First-principles data

Calculations on 3-atom Mg cluster on the clean buckled-dimer Si(100)-p(2×2) surface (lowest-energy geometry found, no chemical reaction with the support) with rev-vdW-DF2 (remark: the same calculation in r2SCAN+rVV10 missed its lab check; may include a change of the surface itself; a cluster fell apart in this method; the heaped form may be barely stable, or a saddle) yield a binding energy per atom against isolated adatoms (positive if bound) of -0.08 eV and an energy to detach one atom as an isolated adatom of 0.02 eV.